Calculated properties

formula  symmetry  system  functional  result
ordered Sn0.25Si0.25Ge0.5  Amm2, No. 38  H_i^×, simulation box of 32 atoms  HSE06  calculated largest energy gap near the Fermi level 0.395 eV; calculated HOMO-LUMO energy gap ΔE_HL 0.000 eV
Bi3Sb3S2Te7  P1  As substituting for Te (site 1 of 7), 1 in 14  r²SCAN+D3(BJ)  calculated largest energy gap near the Fermi level 0.483 eV; calculated HOMO-LUMO energy gap ΔE_HL 0.000 eV
Mg3Cd2HgTe6  P3m1, No. 156  Va_Hg^×, simulation box of 48 atoms  HSE06  calculated largest energy gap near the Fermi level 1.543 eV; calculated HOMO-LUMO energy gap ΔE_HL 0.000 eV
Cs2MgFeC6N6  Fm-3m, No. 225  Va_C^×, simulation box of 32 atoms  DD-PBE0  calculated largest energy gap near the Fermi level 6.062 eV; calculated HOMO-LUMO energy gap ΔE_HL 6.062 eV; total spin magnetic moment of the cell 2 μ_B; largest atomic spin magnetic moment 1.283 μ_B
In4GaAlP6  P3m1, No. 156  -  LDA  calculated largest energy gap near the Fermi level 0.500 eV; calculated HOMO-LUMO energy gap ΔE_HL 0.500 eV
CdAlSbTe  R3m, No. 160  Zn_Cd, 1 of 7 replaced  HISS+SOC  calculated largest energy gap near the Fermi level 1.962 eV; calculated HOMO-LUMO energy gap ΔE_HL 1.962 eV
baryte (BaSO4)  -  Sr_Ba, 1 of 8 replaced  HSE06  calculated largest energy gap near the Fermi level 8.040 eV; calculated HOMO-LUMO energy gap ΔE_HL 8.040 eV
CdAl4P4Se  R3m, No. 160  S_Se, 1 of 4 replaced  HSE06  calculated largest energy gap near the Fermi level 2.352 eV; calculated HOMO-LUMO energy gap ΔE_HL 2.352 eV
MgCd6Se3Te4  R3m, No. 160  -  HSE06  calculated largest energy gap near the Fermi level 1.152 eV; calculated HOMO-LUMO energy gap ΔE_HL 1.152 eV
Li2MnTeO6  C2  neutral Li vacancy (6-fold site), 30-atom cell  PBEsol  calculated largest energy gap near the Fermi level 0.888 eV; calculated HOMO-LUMO energy gap ΔE_HL 0.000 eV
RbGaPH  P3m1, No. 156  -  DD-RSH-CAM  calculated largest energy gap near the Fermi level 2.939 eV; calculated HOMO-LUMO energy gap ΔE_HL 2.939 eV
Ga6PAs2Sb3  P3m1  -  HISS  calculated largest energy gap near the Fermi level 0.296 eV; calculated HOMO-LUMO energy gap ΔE_HL 0.296 eV
In6GaAlN8  Cm  -  PBEsol  calculated largest energy gap near the Fermi level 0.219 eV; calculated HOMO-LUMO energy gap ΔE_HL 0.219 eV
CaB2H8  P4_2/m, No. 84  Ba_Ca, 1 of 4 replaced  PBEsol  calculated largest energy gap near the Fermi level 4.835 eV; calculated HOMO-LUMO energy gap ΔE_HL 4.835 eV
Sc5CuS8  F-43m, No. 216  -  LDA  calculated largest energy gap near the Fermi level 1.000 eV; calculated HOMO-LUMO energy gap ΔE_HL 1.000 eV
BaTeI  C2/m, No. 12  I_Te^×, simulation box of 30 atoms  HSE06  calculated largest energy gap near the Fermi level 1.632 eV; calculated HOMO-LUMO energy gap ΔE_HL 0.000 eV